Simulation summary

## Sc₁₀PdAg₃ (#194)
DFT-r2SCAN results
lightness (L*): 79
a* coordinate in CIELAB color space: -2
CIELAB b*: 6
metric chroma C*_ab: 6